Simulation summary

Crystal & Space group & Case & Functional & Remark & Result \\
\hline
Pt$_2$Th(1 0 0) & I4/mmm & t$_{film}$ = 6.2 Å & PBEsol & - & surface energy 1.80 J/m² \\
Ag$_2$KO$_4$V & I$\bar{4}$2m & neutral vanadium vacancy defect (Va$_\text{V}$), periodic cell with 32 atoms & OFR2 & doubtful: the moment doesn't fit the electron count, so bands are partly filled on this k-mesh & theoretical widest gap near the Fermi level 0.778 eV; theoretical gap between filled and empty levels 0.000 eV \\
CuNiSr$_2$ & P6$_3$/mmc & - & PET-OMat-S (machine-learned potential) & - & elastic constant C44 12.46 GPa; Poisson's ratio (Hill average) 0.263; longitudinal speed of sound in a polycrystal 3.435 km/s; transverse speed of sound in a polycrystal 1.949 km/s; elastic Debye temperature 208.8 K \\
InSn(0 0 1) & Pmmn & t$_{film}$ = 6.7 Å & HSE06 & - & density of states within about 0.2 eV of the Fermi level 0.323 states/eV per atom \\
As$_2$CrLa(11$\bar{2}$0) & R$\bar{3}$m & t$_{film}$ = 6.0 Å & r²SCAN+rVV10 & - & net magnetic moment 0.79 μB per atom \\
AgAlAu$_2$ & P4/mmm & - & AM05 & - & density of states within about 0.4 eV of the Fermi level 0.289 states/eV per atom \\
Al2B2P3Sb & R3m & (11-20) surface, 9.1 Å film & r²SCAN & - & electron affinity 4.56 eV \\
MgS$_2$Se$_2$Ta$_2$ & Pnnm & - & LDA & doubtful: the gap is so narrow that the bands may be inverted & mean electron effective mass 0.66 electron masses \\